Computed values

r2SCAN predicts that Li2IrCl6 in Pnnm has an electron effective mass along the c axis of 1.3 m₀, an electron effective mass along a of 2.4 m₀ and a me* along b of 2.5 m₀.
r²SCAN+rVV10 predicts that C14H12ClNO in Pc has an average Bader volume of C of 10.0 Å3, an average Bader volume of H of 6.0 Å3, an average Bader volume of O of 16.9 Å3, an average Bader volume of N of 15.3 Å3 and an average Bader volume of Cl of 31.4 Å3.
r²SCAN + spin-orbit coupling gives VHTe2 in R3m a valence-band spin splitting of 19 meV, an α (VB spin splitting) of 0.62 eV Å and a spin splitting ΔCB of 41 meV.
r²SCAN+rVV10 predicts that InTiTe2 in R3m has a N_5s(EF) of In in states/(eV·In atom) of 0.022, a N_5p(EF) of In in states/(eV·In atom) of 0.086, a N_3d(EF) of Ti in states/(eV·Ti atom) of 0.36, a N_5s(EF) of Te in states/(eV·Te atom) of 0.003 and a N_5p(EF) of Te in states/(eV·Te atom) of 0.075.
r²SCAN+rVV10 gives C7H11N3O3 in P-1 an energy separation between the two highest valence bands of 0.24 eV.
r2SCAN predicts that Sr2Pt3AuZn4 in P-4m2 has a calculated electronic band gap of 0.00 eV.
r²SCAN+rVV10 gives KCaCu2Cl6 in P-1 a net magnetization of 0.10 μ_B/atom.
r2SCAN predicts that BaCaPdAg in R3m has a nearest-neighbour Ca–Pd distance of 2.92 angstrom, a nearest-neighbour Ca–Ag distance of 3.01 angstrom and a nearest-neighbour Ba–Pd distance of 3.30 angstrom.
r2SCAN predicts that Sm2MgGe2 in P4/mbm has a ρ × λ (worst axis) of 48.1 ×10⁻¹⁶ Ω m².
r2SCAN predicts that TiMnGaC in P-3m1 has a N_3d(EF) of Ti in states/(eV·Ti atom) of 0.42, a N_3d(EF) of Mn in states/(eV·Mn atom) of 0.42, a N_4s(EF) of Ga in states/(eV·Ga atom) of 0.014, a N_4p(EF) of Ga in states/(eV·Ga atom) of 0.10 and a N_2p(EF) of C in states/(eV·C atom) of 0.028.
r2SCAN gives CaIr3Ge2 in P6/mmm a ρ × λ (worst axis) of 31.7 ×10⁻¹⁶ Ω m².
r2SCAN predicts that Hf2CrIn in P4/mmm has a R(450 nm) of 58 %, a R(550 nm) of 50 %, a R(633 nm) of 52 % and a R(650 nm) of 52 %.
r2SCAN gives Ba3HfTi2O9 in P-3m1 an average net Bader charge per Ba atom of 1.57 e, an average net Bader charge per Hf atom of 2.65 e, an average net Bader charge per Ti atom of 2.34 e and an average net Bader charge per O atom of -1.34 e.
r2SCAN predicts that NdYS3 in Pnma has an energy separation between the two highest valence bands of 0.00 eV.
r2SCAN predicts that Pt2RhGe in Fmmm has a volume-normalized absorption cross section of a small nanosphere in water (400–700 nm) of 10 μm²/μm³ and a volume-normalized absorption cross section of a small nanosphere in water (700–1350 nm) of 3.3 μm²/μm³.
r2SCAN predicts that SrNiAu11 in C2/m has a calculated electronic band gap of 0.00 eV.
HSE06 gives C11H23Cl2NSi2Ti in P-1 a calculated electronic band gap of 3.39 eV.
r2SCAN predicts that RbTbMo2O8 in P-3m1 has a basal-plane hole effective mass of 3.7 m₀ and a hole effective mass along the c axis of 4.9 m₀.
r2SCAN gives MoPd5Pt2 in Pbam an average Bader volume of Mo of 12.7 Å3, an average Bader volume of Pd of 14.6 Å3 and an average Bader volume of Pt of 17.0 Å3.
r²SCAN+U gives CaFeV(P2O7)2 in P1 an E_form of -2.56 eV per atom.
r²SCAN+U gives MgV5O12 in P1 an average Bader volume of Mg of 4.6 Å3, an average Bader volume of V of 6.9 Å3 and an average Bader volume of O of 12.6 Å3.
r2SCAN gives Zr5TiCo6 in C2/m an average Bader volume of Zr of 14.4 Å3, an average Bader volume of Ti of 9.9 Å3 and an average Bader volume of Co of 17.9 Å3.
r2SCAN gives SrPdPtO6 in P312 a Pugh's ductility index (B/G) of 2.55, a P-wave velocity VP of 4.87 km/s, a sound velocity vT (shear mode) of 2.47 km/s, an average sound velocity of 2.77 km/s, a characteristic Debye temperature Θ of 342 K and a κ_min of 0.94 W/m-K.
r2SCAN predicts that AcPuO5 in Immm has a modulus of the Pu atomic spin moment with SO coupling of 1.00 Bohr magnetons.
r2SCAN gives FeCo6Ga5 in Cmmm a fractional change in magnetic moment per fractional change in volume of 1.29 and a bulk modulus under hydrostatic loading of 181 GPa.
r2SCAN predicts that BaAu6Sn8 in R-3 has a volume of 26.8 Å^3/atom.
r2SCAN gives Sc3Cu2Ga4 in C2/m a bare intraband plasma frequency ħω_p of 3.67 eV, a lowest principal unscreened plasma frequency of 3.28 eV, a lowest-energy plasmon of 14.25 eV, a Q_LSP (−ε′/ε″) at 633 nm of 0.16, a total solar absorptance of an opaque surface of 45 % and a fraction of daylight transmitted by a 10-nm-thick film of 33 %.
r²SCAN+rVV10 gives KCuPaTe3 in Cmcm an E_form of -0.97 eV per atom.
r2SCAN gives FeIr2Cu in C2/m an E_form of -0.03 eV per atom.
r2SCAN gives Ag2Ga2TeS3 in C2 an occupation n_4d per Ag atom of 9.9, a band center ε_4d − E_VBM of occupied Ag states of -3.16 eV, an occupation n_4s per Ga atom of 1.0, a band center ε_4s − E_VBM of occupied Ga states of -7.76 eV, an occupation n_4p per Ga atom of 1.7 and an occupation n_5s per Te atom of 1.7.
HSE06 gives CuCr2(P2O7)2 in P21/c a largest unsigned sphere-projected magnetic moment among chromium sites of 2.42 Bohr magnetons and a largest unsigned sphere-projected magnetic moment among copper sites of 0.77 Bohr magnetons.
r²SCAN+U+rVV10 shifted to the HSE06 gap gives Ni3O(OH)4 in P-3m1 a photon energy hν at the 1 per micron onset of direct absorption of 5.21 eV, a calculated E_onset − Eg of 0.54 eV, a photon energy hν at the 10 per micron onset of direct absorption of 5.59 eV, an absorption coefficient at 589 nm from direct transitions of 0.00 per μm and an ideal PCE at 0.5 μm absorber thickness (direct transitions only) of 0.0 %.